Simulation summary

Compound; Space group; Theory; Result
Ag2NiO3; P-3m1; r²SCAN+U; "real part of the dielectric function at 633 nm -4.6; imaginary permittivity ε″ at 633 nm 2.1"
CsMgPdCl6; C2; r²SCAN+rVV10; "depth of the opposite-spin VBM below the overall VBM 0.98 eV; E_CBM(opposite spin) − E_CBM 0.18 eV"
Ni2(m-dobdc) (C8H2Ni2O6); -; r²SCAN+rVV10; atomic volume 23.8 Å^3/atom
C13H10I2N2O; C2/c; r²SCAN+rVV10; energy separation between the two highest valence bands 0.00 eV
NaBa3IrO6; R-3c; r2SCAN; "single-crystal elastic constant C11 160 GPa; single-crystal elastic constant C12 77.7 GPa; single-crystal elastic constant C13 54.4 GPa; single-crystal elastic constant C33 153 GPa; single-crystal elastic constant C44 43.1 GPa; single-crystal elastic constant C14 -1.3 GPa"
RbCuCl2F; I4/mcm; r²SCAN shifted to the HSE06 gap; "direct optical absorption onset E_onset at 1 μm⁻¹ 3.62 eV; calculated absorption onset energy minus bandgap 0.20 eV; direct optical absorption onset E_onset at 10 μm⁻¹ 3.75 eV; linear absorption coefficient (direct transitions, 589 nm) 0.00 per μm; ideal solar cell efficiency η (thickness L = 0.5 μm, direct absorption) 0.9 %"
CsKMgCl4; P21/m; r²SCAN + SOC; r2SCAN+SOC band gap 5.77 eV
Th5PSe4; I4/mmm; r²SCAN+rVV10; "⟨q_Bader⟩(Th) 1.71 e; ⟨q_Bader⟩(P) -2.00 e; ⟨q_Bader⟩(Se) -1.64 e"